## B2 ZrPd (space group Pm-3m), (110) surface, ending in ZrPd over ZrPd
DFT (r2SCAN) results
Δz of surface Zr (positive away from the slab center): 0.12 angstrom
Δz of surface Pd (positive away from the slab center): -0.21 angstrom

## Pr3Tl5 (space group Cmcm), (110) face, Tl-terminated, with Tl and 2 Pr beneath
DFT (r2SCAN) results
Δz of surface Tl (positive away from the slab center): 0.04 angstrom